Calculated properties

We ran ωB97M-V without VV10//ωB97X-D3(BJ) on gaseous Zn(OH)(acac) (name: (acetylacetonato)(hydroxo)zinc) and found that its permanent dipole moment (PDM) is 4.86 D. We ran rev-vdW-DF2 on a single F adatom on bare cubic TaN(100), distorted (remark: a soft, vacancy-free slab, unlike the real crystal) and found that its d(ad–Ta), shortest, most stable site is 1.93 Å, its elevation above the unadsorbed surface's outermost atom at the energetically lowest site is 1.61 Å, its Bader charge at the lowest-energy site is -0.69 e and its magnitude of the adatom's Hirshfeld magnetic moment (spin only) at the lowest-energy site is 0.00 Bohr magnetons. We ran r2SCAN on an O atom (neighbours Ga at 1.83 Å (which has 4 O), Ga at 1.88 Å (4 O), Ga at 2.01 Å (5 O)) in Ga₂O₃ in the amorphous phase (pristine, quenched model 4) (remark: not checked against measurements; a learned potential made the glass) and found that its initial-state ΔBE(O 1s) vs. the O mean in the defect-free film is 0.38 eV. When the reaction RuCp2 → C10H9Ru* + H* (by C-H scission, on the surface's metal atoms; RuCp2 = bis(cyclopentadienyl)ruthenium) at a full inhibitor layer of acetic acid (bound by AcOH → C2H3O2* + ½ H2; 5.6 per nm²), less one molecule per cell, on TiN(100) (clean surface) (cell footprint 1.78 nm², gas pressure set to 10 Pa) is calculated with transition-state theory on rev-vdW-DF2//r2SCAN+rVV10 (remark: not checked against measurements; assumes that the H is carried off; from a constrained structure, not a true saddle; other bonds change too; with estimated vibrations), the log10(r_net / s⁻¹) per site at 150 °C, competing reactions neglected is -7.6, the log10(r_net / s⁻¹) per site at 250 °C, competing reactions neglected is -5.9 and the log10(r_net / s⁻¹) per site at 350 °C, competing reactions neglected is -4.7. We ran ωB97X-D3(BJ) on gas-phase ligand exchange between MoO₂Br₂ and AlH(CH₃)₂ to form MoH(O)₂Br and Al(CH₃)₂Br and found that its length of the reacting Mo–Br bond in the first reactant is 2.38 Å, its Mo–Br Mayer bond order in the first reactant (reacting bond) is 1.03, its Hirshfeld partial charge on the Mo atom of the first reactant is 0.83 e, its internuclear distance of the reacting Al–H bond in the second reactant is 1.59 Å, its Al–H Mayer bond order in the second reactant (reacting bond) is 0.94 and its net atomic charge of Al in the second reactant from Hirshfeld analysis is 0.55 e. When a Ga atom (neighbours O at 1.85, 1.88 and 1.88 Å; H at 1.55 Å; nearest metal Zn at 3.09 Å; 1.55 Å from the defect) at an O vacancy holding one H (charge -1; as H on metal; the missing O was bonded to 1 Ga and 2 Zn; nearest metals Ga at 1.6 Å, Zn at 2.4 Å, Zn at 2.8 Å, Zn at 3.3 Å and Ga at 3.3 Å) in low-density a-InGaZnO₄ (ρ = 5.53 g/cm³) is calculated with r2SCAN ΔSCF (remark: not checked against measurements; a learned potential made the glass; metals trap two of the electrons, and in HSE06 such forms are almost never as stable as charge +1; without the cell's charged background, about 0.2 eV higher per unit of positive charge), the Ga 2p core-level binding energy shift relative to the Ga average in the defect-free film is 0.13 eV. We ran r2SCAN on slip by [100] on (010) in TiSi (titanium monosilicide) in Pnma, No. 62 (slip between neighbouring atomic layers 1.82 Å apart, cell setting with b < c < a) and found that its magnitude of the slip vector is 6.506 Å. When the gas-phase dissociative electron attachment e⁻ + HfF(NH2) → HfF + NH2⁻ is calculated with B2GP-PLYP-D3(BJ)//ωB97X-D3(BJ) (remark: not checked against measurements; the spin-orbit correction may lower a closed shell slightly too much), the thermochemical reaction threshold ΔE(0 K) is 3.79 eV.